Within PET-OMat-S (machine-learned potential), I substituting for Te (next to 3 Pb and 3 Sn) in Pb3SnTe4 [R-3m] (1 in 16) is found to have an energy of substitution of -0.05 eV.
Within N12, a Sb-on-Ni substitution (Sb_Ni) in Ni₂Mn₃O₈ [C2/m] (1 in 8) (remark: doubtful: the moment doesn't fit the electron count, so bands are partly filled on this k-mesh) is found to have a net magnetic moment of the simulation cell (spin only) of 21.66 μB and a highest spin magnetic moment among all atomic sites of 2.565 μB.
BiMnSe₃ [P2₁/m] was studied in PBEsol, where its volume equals 23.0 Å3/atom.
Within HSEsol, Nb substituting for Te in a sheet of ZrTeS4 (1 in 6) (remark: doubtful) is found to have an electron affinity χ of 4.97 eV.
Sc₃Zn₂In [P4/mmm] was studied in HSE06, where its average DOS within approximately ±0.2 eV of the Fermi level equals 0.450 states/eV per atom.
Within MACE-MPA-0 (machine-learned potential), a neutral Si-on-Pt antisite (5-fold site) in La2Pt3AgSi4 [P-4m2] (40-atom cell, from the pure elements) is found to have a defect formation energy of 1.71 eV.
The (0 0 1) surface of PbSnSe₂ [P4/nmm] (12.1 Å film) was studied in HSE06, where its electron affinity χ equals 3.14 eV.
A neutral Si vacancy (next to 9 Si, 4 Ti and 1 W) in Ti3WSi8 [C222] (24-atom cell, from the pure elements) was studied in HSE06 (remark: doubtful: it includes the strain energy of another functional's geometry), where its defect formation energy equals 2.14 eV.
Within PET-OMat-S (machine-learned potential), CoPtNi₃ [R3m] is found to have a bulk elastic modulus of 210 GPa.
Within r²SCAN+rVV10+SOC, a Si-on-As substitution (Si_As) in ordered Ga₀.₇₅Al₀.₂₅P₀.₅As₀.₅ [Amm2] (1 in 8) is found to have a calculated largest energy gap near the Fermi level of 1.206 eV and a calculated HOMO-LUMO gap of 0.000 eV.
Within r2SCAN, a Cd-on-In substitution (Cd_In) in Zr₄InN₂ [Cmcm] (1 in 4) is found to have an energy of substitution of 0.45 eV.
The (010) surface of AuAsTe4 [C2/m] (4.2 Å film) was studied in PBEsol (remark: doubtful), where its average DOS within approximately ±0.2 eV of the Fermi level equals 0.583 states/eV per atom.